Computed values

- clean Cu(111) vs. amorphous SiO$_2$ with 4.1 OH/nm², initial uptake of trimethylaluminium with no inhibitor, precursor gas at 10 Pa: transition-state theory on r2SCAN+rVV10 (no better than guessing on published processes) (remark: this method missed its lab check on sticking probabilities; first steps on ideal surfaces, not a film's selectivity; one patch of a glass that a learned potential made; the limits are for a further step that takes 1 s or no time; the slab has a lower form; this approach missed its lab check on selectivity; uptake on Cu(111) may be too high) lower estimate of log10 of the relative uptake rate, Cu(111) vs. SiO$_2$, at T = 150 °C -2.6, lower estimate of log10 of the relative uptake rate, Cu(111) vs. SiO$_2$, at T = 250 °C -3.0, lower estimate of log10 of the relative uptake rate, Cu(111) vs. SiO$_2$, at T = 350 °C -3.2, upper limit of log10 of the uptake rate on Cu(111) over that on SiO$_2$ at 150 °C 0.0, upper limit of log10 of the uptake rate on Cu(111) over that on SiO$_2$ at 250 °C 0.0, upper limit of log10 of the uptake rate on Cu(111) over that on SiO$_2$ at 350 °C 0.0